Relaxed structures from a DFT study of the reaction Cu(dmap)2* → Cu(dmap)* + dmap* on Al-terminated θ-CuAl2(001) precovered with 2.7 C2H5 per nm²

They can include metastable forms and reference structures, such as a clean host or a free molecule. Learned potentials proposed many of the starting structures, and made any amorphous part.

A slab (Al80C10Cu30H25), relaxed in rev-vdW-DF2 with the first 60 atoms held:
145
Lattice="13.5152 0 0 0 13.5152 0 0 0 25" pbc="T T F"
Al 2.275 0.068 6
Al 5.474 0.428 6
Al 13.447 2.275 6
Al 3.131 2.635 6
Al 7.681 2.771 6
Al 10.88 3.131 6
Al 5.338 4.978 6
Al 8.537 5.338 6
Al 13.087 5.474 6
Al 2.771 5.834 6
Al 10.744 7.681 6
Al 0.428 8.041 6
Al 4.978 8.177 6
Al 8.177 8.537 6
Al 2.635 10.384 6
Al 5.834 10.744 6
Al 10.384 10.88 6
Al 0.068 11.24 6
Al 8.041 13.087 6
Al 11.24 13.447 6
Cu 0 0 7.218
Cu 9.461 1.352 7.218
Cu 5.406 2.703 7.218
Cu 1.352 4.055 7.218
Cu 10.812 5.406 7.218
Cu 6.758 6.758 7.218
Cu 2.703 8.109 7.218
Cu 12.164 9.461 7.218
Cu 8.109 10.812 7.218
Cu 4.055 12.164 7.218
Al 3.987 0.924 8.435
Al 7.186 1.284 8.435
Al 11.736 1.419 8.435
Al 1.419 1.779 8.435
Al 9.393 3.627 8.435
Al 12.591 3.987 8.435
Al 3.627 4.122 8.435
Al 6.826 4.482 8.435
Al 1.284 6.33 8.435
Al 4.482 6.69 8.435
Al 9.033 6.826 8.435
Al 12.232 7.186 8.435
Al 6.69 9.033 8.435
Al 9.889 9.393 8.435
Al 0.924 9.529 8.435
Al 4.122 9.889 8.435
Al 12.096 11.736 8.435
Al 1.779 12.096 8.435
Al 6.33 12.232 8.435
Al 9.529 12.591 8.435
Cu 0 0 9.653
Cu 9.461 1.352 9.653
Cu 5.406 2.703 9.653
Cu 1.352 4.055 9.653
Cu 10.812 5.406 9.653
Cu 6.758 6.758 9.653
Cu 2.703 8.109 9.653
Cu 12.164 9.461 9.653
Cu 8.109 10.812 9.653
Cu 4.055 12.164 9.653
Al 10.934 3.087 10.738
Al 7.97 13.087 10.749
Al 5.417 0.427 10.829
Al 13.488 2.242 10.829
Al 7.674 2.753 10.839
Al 5.33 4.956 10.82
Al 8.525 5.3 10.808
Al 13.104 5.514 10.8
Al 2.793 5.815 10.792
Al 10.74 7.691 10.81
Al 4.983 8.228 10.79
Al 8.201 8.53 10.801
Al 2.611 10.393 10.786
Al 10.409 10.934 10.783
Al 0.089 11.238 10.797
Al 2.277 0.071 10.939
Al 3.111 2.568 10.864
Al 0.444 8.092 10.89
Al 5.834 10.795 10.885
Al 11.275 13.49 10.895
Cu 9.491 1.338 12.122
Cu 1.331 4.014 12.117
Cu 10.79 5.41 12.104
Cu 6.761 6.738 12.113
Cu 2.674 8.112 12.13
Cu 12.198 9.446 12.133
Cu 8.081 10.803 12.11
Cu 0.009 0.033 12.208
Cu 5.385 2.651 12.161
Cu 4.069 12.173 12.166
Al 12.397 3.787 12.941
Al 7.198 1.007 12.977
Al 6.582 9.012 13.018
Al 1.703 11.836 13.016
Al 9.566 12.523 13.018
Al 9.359 3.617 13.066
Al 3.631 4.186 13.061
Al 6.871 4.454 13.095
Al 1.259 6.291 13.061
Al 4.474 6.671 13.074
Al 9.051 6.899 13.071
Al 12.282 7.129 13.059
Al 9.899 9.397 13.079
Al 4.083 9.872 13.092
Al 12.084 11.694 13.083
Al 4.547 0.695 13.498
Al 0.806 2.003 13.523
Al 0.855 9.288 13.534
Al 6.317 11.915 13.549
Al 11.563 1.157 13.575
C 4.225 0.654 15.48
C 1.141 2.293 15.486
H 0.74 4.45 15.534
C 0.76 9.124 15.541
C 6.591 11.511 15.517
C 11.24 0.93 15.559
H 2.226 2.395 15.629
H 6.851 10.441 15.608
H 2.225 13.262 15.554
H 9.211 1.753 15.674
H 3.547 12.104 15.735
H 8.666 12.207 15.666
H 3.959 1.666 15.825
H 0.499 8.094 15.835
H 10.929 13.407 15.766
H 5.225 0.457 15.905
H 10.486 2.961 15.932
H 1.792 9.299 15.9
H 12.269 9.937 15.882
H 0.039 11.165 15.905
H 0.842 1.388 16.04
H 12.86 3.454 15.994
C 3.228 13.127 15.992
H 12.209 1.063 16.069
C 10.206 1.909 16.124
C 0.442 3.528 16.064
H 5.639 11.636 16.059
H 7.469 13.441 16.098
C 13.313 10.124 16.189
C 7.688 12.362 16.161
H 0.692 3.673 17.129
H 3.107 13.168 17.088
H 10.087 1.806 17.217
H 7.836 12.12 17.228
H 13.339 10.08 17.291
